First-principles data

We ran DFT-r2SCAN on a W_Ga center in L12 Fe3Ga (Pm-3m, no. 221) (substituted fraction x = 1/8) and found that its electronic DOS in a window of about ±0.4 eV centered on the Fermi energy is 0.564 states/eV per atom, its spin polarisation near the Fermi level is -37.23 %, its total magnetic moment per cell is 55.84 Bohr magnetons and its maximum local spin moment is 2.523 Bohr magnetons.

We ran AM05 on a Cd_Zr center in Ni2Si2Zr (I4/mmm, no. 139) (substituted fraction x = 1/5) and found that its electronic DOS in a window of about ±0.4 eV centered on the Fermi energy is 0.547 states/eV per atom.

We ran DFT-PBEsol on Bi2IrZr6 (P-62m, no. 189) and found that its electronic DOS in a window of about ±0.4 eV centered on the Fermi energy is 0.824 states/eV per atom.

When Ga substituting for Cu in infinite-layer SrCuO2 (P4/mmm) (1 in 8) is calculated with r²SCAN+SOC, the electronic DOS in a window of about ±0.4 eV centered on the Fermi energy is 0.153 states/eV per atom.